Formula  Symmetry  Theory  Conduction-band effective mass [m₀]
LiLa2AgO2Se2  No. 115  WC  0.27